First-principles data

compound, symmetry, system, theory, N(E) within ~0.2 eV of EF [states/eV per atom]
LaRhPdSbAs(100) surface, P4/nmm, 4.5 Å film, r2SCAN meta-GGA, 0.476